Crystal  Symmetry  System  Method  Remark  E_b of interstitial P to the vacancy (no ZPE, E_b > 0 for attraction) [eV]  Trapping energy of interstitial phosphorus at the vacancy (positive if trapping is favourable, including r2SCAN zero-point energy) [eV]
cubic IrAl  #221  one P atom captured by the Al monovacancy, P adjacent to 8 Ir and 6 Al  r²SCAN+rVV10 on rescaled r²SCAN geometries  not checked against measurements; the real crystal is probably full of vacancies, unlike this ideal one; the small cell strains the interstitial, raising its energy  4.61  4.67